First-principles data

[rev-vdW-DF2] hexagonal GaTe (P63/mmc), sheet, 3 layers: electron affinity χ = 4.4 eV
[r2SCAN+D4] orthorhombic mercury(II) oxide, N incorporated on the O sublattice, 1 in 16: net μ_spin per cell = 1 μB, max. atomic spin moment ms = 0.596 μB
[optB86b-vdW] TiPtS4 (P-3m1), neutral Pt-on-Ti antisite, 24-atom cell, from the pure elements (remark: doubtful: it includes the strain energy of another functional's geometry): formation energy E_f = 3.5 eV
[r²SCAN] Cd3MgO4 (Amm2, orthorhombic): D_calc = 5.567 g/cm3, average nearest-neighbor distance = 2.076 Å, lattice parameter along the a axis = 3.513 Å, unit cell dimension b = 8.686 Å, lattice parameter c = 8.318 Å, mean interatomic distance between cadmium and its 4 nearest neighbouring atoms = 2.201 Å
[PET-OMAD-S+D3(BJ) (machine-learned potential)] CdAsSe3 (R-3, rhombohedral): bulk modulus B = 8 GPa
[GGA-PBEsol] SnCSi22 (Amm2) (remark: doubtful: the gap is so narrow that the bands may be inverted): harmonic average of the effective mass of holes over crystal directions = 0.256 mₑ
[LDA] NiAs-type titanium arsenide (P63/mmc, hexagonal): density of states within about 0.4 eV of the Fermi energy = 0.746 states/eV per atom
[PBEsol+D3(BJ)] T′-phase lanthanum cuprate, (100) slab, 10.0 Å film: vacuum work function = 4.4 eV
[PBE0] BAlP2 (P3m1) (remark: doubtful: the k-points may have missed a band edge, or a crossing of bands): calculated largest energy gap near the Fermi level = 1.960 eV, calculated HOMO-LUMO energy gap ΔEHL = 1.960 eV
[GGA-PBEsol] scandium niobate (Pmn21, orthorhombic), (100) slab, 5.1 Å film: electron affinity χ = 3.5 eV
[GGA-PBEsol] GeSiO4 (P-421m, tetragonal), (001) slab, 5.6 Å film: average nearest-neighbor distance = 1.702 Å, slab thickness between the outermost nuclei = 5.775 Å, shortest interatomic contact = 1.680 Å
[GGA-PBE] alpha′-Ag3In (Pm-3m), (111) surface, 9.6 Å film: vacuum work function = 4.3 eV
[GGA-PBE] PbGeO4 (Cmmm, orthorhombic), (010) slab, 6.9 Å film: electron affinity χ = 7.2 eV
[GGA-PBE] SnInAu (P3m1, trigonal), (11-20) slab, 9.4 Å film: average nearest-neighbor distance = 2.813 Å, slab thickness between the outermost nuclei = 7.613 Å, shortest interatomic contact = 2.793 Å
[GGA-PBE] scheelite-type yttrium orthovanadate, (001) slab, 5.7 Å film: valence band maximum below the vacuum level = 7.3 eV
[PBE+D3(BJ)] AlGa2SbAs2 (P3m1, trigonal), (11-20) slab, 8.2 Å film (remark: doubtful: it includes the strain energy of another functional's geometry): surface formation energy = 0.7 J/m2
[GGA-PBE] Ca3MgF8 (Pm-3m) (remark: doubtful: it includes the strain energy of another functional's geometry): ΔE_mix vs. Fm-3m CaF2 and Fm-3m MgF2 = 28.82 meV per atom
[r²SCAN] LiCoSc2 (Fm-3m), neutral Li-on-Sc antisite, 32-atom cell: average displacement of first-nearest-neighbor atoms away from the defect site = -0.017 Å, largest host-atom relaxation distance = 0.113 Å
[PBE+D3(BJ)] indium monotelluride (R3m, rhombohedral), atomically thin sheet, 2 layers: electron affinity χ = 4.0 eV
[GGA-PBE] HfZrS2Se2 (Pm), neutral Hf interstitial, 24-atom cell, from the pure elements (remark: doubtful: it includes the strain energy of another functional's geometry): formation energy E_f = -1.1 eV
[GGA-PBE] LuNaO2 (I41/amd, tetragonal), (001) slab, 10.1 Å film: surface formation energy = 0.8 J/m2
[LDA] Co3NiSi8 (Pmmm), Ga substituting for Si (next to 4 Co), 1 in 16: density of states within about 0.4 eV of the Fermi energy = 0.312 states/eV per atom
[LDA] PtSnS2Se2 (P3m1, trigonal), Ga incorporated on the Sn sublattice, 1 in 4 (remark: doubtful: it includes the strain energy of another functional's geometry): substitutional energy = -0.3 eV
[WC] KCsSe (F-43m, cubic): CBM effective mass = 0.40 mₑ